Simulation summary

Calculations on magnesium indium sulfide (Mg3In2S6) [R3] (at T = 300 K) with r²SCAN+rVV10 yield a 50% thermal conductivity accumulation frequency at 100 nm grain size of 49 cm-1 and a 90% thermal conductivity accumulation frequency at 100 nm grain size of 156 cm-1. With DFT-r2SCAN, we obtain for sodium platinum oxide (Na2PtO3) [Fddd] (at T = 300 K) an a-axis κ_ph within one 100 nm crystallite of 5.4 W/m-K, a single-grain lattice thermal conductivity κ_l (b axis, 100 nm grain) of 6.9 W/m-K and a single-grain lattice thermal conductivity κ_l (c axis, 100 nm grain) of 6.1 W/m-K. Calculations on BiAlRuO6 [P42nm] with DFT-r2SCAN yield a mean phonon frequency ⟨ω⟩ for Bi atoms of 149 cm-1, a mean phonon frequency ⟨ω⟩ for Al atoms of 364 cm-1, a mean phonon frequency ⟨ω⟩ for Ru atoms of 271 cm-1 and a mean phonon frequency ⟨ω⟩ for O atoms of 456 cm-1. With DFT-r2SCAN, we obtain for strontium niobium vanadium oxide (SrNbVO6) [P3] a mean longitudinal optical phonon energy of 64 meV. Calculations on cadmium hydroxide (Cd(OH)2) [P-3m1] with r²SCAN+rVV10 yield a Cd RMS displacement per axis at 298 K of 0.103 angstrom, an O RMS displacement per axis at 298 K of 0.107 angstrom and a H RMS displacement per axis at 298 K of 0.198 angstrom. Calculations on CaAs2O6 [P-31m] (at 600 K) with DFT-r2SCAN yield an ω at 50% κ_ph accumulation of 113 cm-1 and an ω at 90% κ_ph accumulation of 360 cm-1. Calculations on Ca4O3F2 [C2/m] (at T = 600 K) with DFT-r2SCAN yield an a-axis κ_ph within one 100 nm crystallite of 2.7 W/m-K, a single-grain lattice thermal conductivity κ_l (b axis, 100 nm grain) of 4.4 W/m-K and a single-grain lattice thermal conductivity κ_l (c axis, 100 nm grain) of 2.8 W/m-K. Calculations on cadmium oxide (CdO) [P6_3mc] (at T = 300 K) with DFT-r2SCAN yield a phononic part of the thermal conductivity for heat flow along the crystallographic a axis of 10 W/m-K, a lattice contribution to the b-axis thermal conductivity of 10 W/m-K and a lattice part of the thermal conductivity along c of 9.4 W/m-K. Calculations on electrons in CaInBr3 [Cmcm] with r²SCAN+SOC yield a S (300 K, doping 1e+18 cm⁻³) of -417 μV/K, a S (300 K, doping 1e+19 cm⁻³) of -230 μV/K, a S (300 K, doping 1e+20 cm⁻³) of -121 μV/K and a S (300 K, doping 1e+21 cm⁻³) of -79 μV/K. With r²SCAN+U and HSE06, we obtain for barium chromium molybdenum oxide (Ba2CrMoO6) [I4/mmm] a centre of the most intense infrared absorption band of 303 cm-1, an absolute infrared intensity of the most intense band of 5291 km/mol, a sum of IR intensities of 14435 km/mol and a frequency of the highest polar LO mode of 740 cm-1. Calculations on strontium calcium arsenide (SrCa8As6) [R-3] (at T = 600 K) with r²SCAN+rVV10 yield a median heat-carrier MFP of 12 nm, a median group velocity of heat-carrying phonons of 2.9 km/s and a median phonon lifetime (heat-carrying modes) of 3.2 ps. Calculations on Na2Cu2ZrS4 [C2/m] (at 300 K) with DFT-r2SCAN yield a lattice contribution to the thermal conductivity of 1.8 W/m-K, a k_L (no isotope scattering) of 1.8 W/m-K, a lattice thermal conductivity including grain-boundary scattering (100 nm grains) of 1.5 W/m-K, a lattice thermal diffusivity of 0.87 mm²/s, an isochoric volumetric heat capacity of 2.08 MJ/(m³ K) and a heat-capacity-weighted anharmonic linewidth (% of frequency) of 5.1. With r²SCAN+rVV10, we obtain for MgGe2Te3 [Immm] a Ge–Te nearest-neighbor distance of 2.96 angstrom and a Mg–Te nearest-neighbor distance of 2.96 angstrom. With HSE06+SOC, we obtain for holes in CaTa2O6 [Pm-3] a S (600 K, doping 1e+18 cm⁻³) of 829 μV/K, a S (600 K, doping 1e+19 cm⁻³) of 630 μV/K, a S (600 K, doping 1e+20 cm⁻³) of 432 μV/K and a S (600 K, doping 1e+21 cm⁻³) of 237 μV/K. Calculations on barium indium gallium sulfide (Ba2InGaS5) [Cmc2_1] (at T = 300 K) with r²SCAN+rVV10 yield a lattice contribution to the thermal conductivity of 0.90 W/m-K, a k_L (no isotope scattering) of 0.90 W/m-K, a lattice thermal conductivity including grain-boundary scattering (100 nm grains) of 0.74 W/m-K, a lattice thermal diffusivity of 0.59 mm²/s, an isochoric volumetric heat capacity of 1.53 MJ/(m³ K) and a heat-capacity-weighted anharmonic linewidth (% of frequency) of 6.3. With DFT-r2SCAN, we obtain for strontium tin oxide (Sr2Sn3O8) [P6_3mc] a centre of the most intense infrared absorption band of 383 cm-1, an absolute infrared intensity of the most intense band of 2555 km/mol, a sum of IR intensities of 7686 km/mol and a frequency of the highest polar LO mode of 654 cm-1.